Computed values

## +0.6% strained InP with Cd doping of 1 × 10¹⁶ cm⁻³
VASP (r2SCAN) results
remark: the next with an even envelope
splitting ΔE to the next level: 28.2 meV